Formula & System & Functional & Remark & Infrared intensity (per cell, field normal to the surface) [km/mol] \\
\hline
low-cristobalite SiO$_{2}$(101) (single-silanol coverage: 4.9 nm⁻²) & band of the bend of OH bonded to Si (2 modes per cell) at the reacting site before the step O-HfI3* + H2S → O-HfI2(SH)* + HI (earlier: HfI4 binds at O-H and loses I as HI), in-plane cell area of 1.6 nm² & r2SCAN+rVV10 & not checked against measurements & 120 \\